First-principles data

## Cr-Rh compound CrRh₃ (space group Pm-3m)
HSE06 results
DOS within ~0.4 eV of EF: 0.759 states/eV per atom
spin polarization P close to the Fermi level: 18.53 %
highest spin magnetic moment among all atomic sites: 3.361 μ_B

## Mg-Ga compound Mg₂Ga (space group P6₃/mmc), indium-for-magnesium substitution (InMg), 1/36 substitution
r2SCAN results
remark: doubtful
ΔE_sub: -0.25 eV

## (010) HgZn₃STe₃ surface (space group Amm2), thickness t = 12.7 Å
r2SCAN+rVV10 results
ionisation energy: 5.39 eV

## Y-Ru-Ga compound Y₅Ru₄Ga (space group P4/mmm), (110)-oriented surface, thickness t = 9.6 Å
WC results
remark: doubtful: it includes the strain energy of another functional's geometry
surface energy σ: 1.67 J m-2

## Mg₃Cd₃S₅Se (space group Pm), neutral magnesium vacancy (VMg) (site 1 of 3), supercell of 24 atoms
PBEsol+D3(BJ) results
remark: doubtful: the moment doesn't fit the electron count, so bands are partly filled on this k-mesh
net μ_spin per cell: 1.5 μ_B
highest spin magnetic moment among all atomic sites: 0.296 μ_B

## zirconium iron silicide (Zr₆FeSi₂) (space group P31m), lead-for-silicon substitution (PbSi), 1/6 substitution
r2SCAN results
ΔE_sub: 1.21 eV

## strontium orthovanadate (Sr₃V₂O₈) (space group R-3m), copper-for-vanadium substitution (Cu_V), 1/4 substitution
mBEEF results
remark: doubtful: it includes the strain energy of another functional's geometry
ΔE_sub: 11.42 eV

## mercury zinc selenide (Hg₃ZnSe₄) (space group I-42m)
PBEsol results
formation energy from the elements: -0.32 eV/atom

## PbCO2Cl (space group C2/m), P substituting for C, 1 in 8
TM results
remark: doubtful: the cell's symmetry or starting geometry may have kept it from a lower structure
highest spin magnetic moment among all atomic sites: 0.185 μ_B

## barium ruthenium hydride (Ba₂RuH₆) (space group Fm-3m), neutral barium vacancy (VBa), supercell of 36 atoms
BLYP results
remark: doubtful: the result may have an error that comes from the set-up or the analysis
highest spin magnetic moment among all atomic sites: 0.304 μ_B

## W-Mo-Ru compound WMo₂Ru₃ (space group P-6m2), (11-20)-oriented surface, thickness t = 6.9 Å
PBEsol results
DOS within ~0.2 eV of EF: 1.154 states/eV per atom

## scandium indium nitride (Sc₂InN₃) (space group P4/mmm), neutral indium vacancy (VIn), supercell of 48 atoms
PBEsol results
remark: doubtful
net μ_spin per cell: 0.094 μ_B
highest spin magnetic moment among all atomic sites: 0.025 μ_B

## hafnium nickel germanide (HfNiGe) (space group Pnma), (100)-oriented surface, thickness t = 9.7 Å
HSE06 results
DOS within ~0.2 eV of EF: 0.315 states/eV per atom

## Mg-Sc-Ru compound Mg₃Sc₄Ru (space group P4/mmm), (110)-oriented surface, thickness t = 9.1 Å
HSE06 results
calculated Eg: 0.00 eV

## yttrium silver selenide (YAgSe₂) (space group P-42₁m), (001)-oriented surface, thickness t = 8.6 Å
rSCAN results
calculated Eg: 2.22 eV

## Sc5Co2Ag (space group Fmmm), Pd substituting for Ag, 1 in 4
r2SCAN results
unit-cell parameter a: 9.941 Å
b-axis length: 9.972 Å
cell length c: 12.21 Å
average of the 10 shortest interatomic distances from the doping site: 2.970 Å
change in cell volume per atom: -0.800 %

## Mn-Rh-Ga compound Mn₂RhGa (space group F-43m)
PBEsol results
remark: not the ground state
highest spin magnetic moment among all atomic sites: 3.167 μ_B

## Cs₃TlCd₂Ti₂O₈ (space group P-4)
r2SCAN50+SOC results
median energy of optical transitions: 11.91 eV

## barium copper silicide (BaCuSi) (space group P4/nmm), (100)-oriented surface, thickness t = 8.3 Å
HSE06 results
remark: doubtful
DOS within ~0.2 eV of EF: 0.289 states/eV per atom

## (100) Pb₂SeTe surface (space group I4₁/amd), thickness t = 12.6 Å
LDA results
electron affinity: 3.75 eV

## zirconium iridium phosphide (Zr₂IrP) (space group P2₁/m), (010)-oriented surface, thickness t = 3.8 Å
r2SCAN+rVV10 results
workfunction: 3.69 eV

## In₂Ga₆AsSe₇ (space group P1), middle one of the dopant pairs
HSE06+D3(BJ) results
calculated max. energy gap near EF: 0.647 eV
net μ_spin per cell: 0.000 μ_B
highest spin magnetic moment among all atomic sites: 0.000 μ_B

## RuCo4NiCu2 (space group Immm)
SevenNet-l3i5 (machine-learned potential) results
incompressibility: 229 GPa

## TaW₄Ge₂Si₈ (space group I4/mmm), arsenic-for-germanium substitution (AsGe), with 25% arsenic
r2SCAN results
DOS within ~0.4 eV of EF: 0.178 states/eV per atom

## Bi₂Sb₄SeTe₈ (space group C2/m)
HSEsol results
calculated minimum direct energy gap: 0.415 eV
directional harmonic mean hole mass ⟨1/mh*⟩⁻¹: 0.128 mₑ

## vanadium niobium tungsten oxide (VNbW₂O₁₀) (space group P4mm), neutral oxygen vacancy (Vac_O) (next to 1 V and 1 W), 28-atom cell, chemical potentials of the pure elements
PBEsol results
remark: doubtful
formation energy E_f: 3.74 eV

## Mg2NiAg (space group P4/mmm), (110) surface, 15.2 Å film
PBEsol results
DOS within ~0.2 eV of EF: 0.495 states/eV per atom

## uranium nickel arsenide (UNi₂As₂) (space group P4/nmm), (100)-oriented surface, thickness t = 8.3 Å
PBEsol results
workfunction: 4.24 eV

## ScBi3Se6 (space group P21/m), (010) surface, 6.0 Å film
PBEsol results
ionisation energy: 5.10 eV

## Fe₆BGe₂ (space group P-62m)
PBEsol+DMFT results
maximum long-time d-shell magnetic moment in the paramagnetic phase: 1.607 μ_B
highest instantaneous on-site magnetic moment of the d electrons: 2.192 μ_B

## In-Au-Sn compound In₂Au₂Sn (space group P-3m1), (10-10)-oriented surface, thickness t = 11.9 Å
r2SCAN+SOC results
surface energy σ: 0.82 J m-2

## Al₅N₂AsSb₂ (space group Imm2)
SevenNet-0 (machine-learned potential) results
modulus of rigidity (Hill average): 19.35 GPa
E_VRH: 53.32 GPa
largest normal-mode wavenumber at the simulation cell's Brillouin-zone center: 546.8 cm⁻¹
Poisson's ratio νH in the Hill approximation: 0.378
aggregate compressional wave velocity VP: 4.712 km/s
polycrystalline transverse sound velocity: 2.087 km/s